[DFT (PBEsol)] Mg4ZrAg5(110) surface in P4/mmm, 8.9 Å thick film: work function = 4.00 eV
[mBEEF] La5Ga2(100) surface in C2/c, 8.0 Å thick film: work function = 2.56 eV
[DFT (PBEsol)] Mg5Bi, slab model of the (10-10) surface, ~8 Å slab cut parallel to {11-20} of the hexagonal parent structure, with In occupying the outermost Mg sites: work function = 3.86 eV
[optPBE-vdW] MoCo3(100) surface in Pmmn, 8.0 Å thick film: work function = 5.15 eV
[HSE06 hybrid DFT] Mg2Rh2Si in P4/mbm, (100) surface, 6.1 Å film: work function = 3.73 eV
[r2SCAN meta-GGA] Ru3RhCo3(11-20) surface in R3m, 5.2 Å thick film (remark: doubtful): work function = 4.50 eV
[HSE06 hybrid DFT] Ti2GaC(11-20) surface in R3m, 4.6 Å thick film: work function = 3.42 eV
[r2SCAN meta-GGA] TaNb2W3 in P4/mmm, (110) surface, 6.8 Å film: work function = 4.75 eV